- samarium sesquitelluride (Sm₂Te₃) (space group Pnma, no. 62): r2SCAN meta-GGA r2SCAN λep at 0.1 e⁻/atom doping 0.32, ω_log (r2SCAN, electron doping of 0.1 e/atom) 10.5 meV, r2SCAN superconducting transition temperature from anisotropic theory with 0.1 added electrons per atom 0.1 K, r2SCAN superconducting transition temperature at a doping of 0.1 electrons per atom 0.0 K
- ordered In₀.₅Al₀.₅As (space group Pna2₁, no. 33): r2SCAN meta-GGA r2SCAN λep at 0.1 e⁻/atom doping 0.80, ω_log (r2SCAN, electron doping of 0.1 e/atom) 9.2 meV, r2SCAN superconducting transition temperature from anisotropic theory with 0.1 added electrons per atom 4.8 K, r2SCAN superconducting transition temperature at a doping of 0.1 electrons per atom 4.6 K
- ordered GeTe₀.₇₅Se₀.₂₅ (space group R3m, no. 160): r2SCAN meta-GGA r2SCAN λep at 0.1 e⁻/atom doping 1.39, ω_log (r2SCAN, electron doping of 0.1 e/atom) 7.0 meV, r2SCAN superconducting transition temperature from anisotropic theory with 0.1 added electrons per atom 9.6 K, r2SCAN superconducting transition temperature at a doping of 0.1 electrons per atom 9.5 K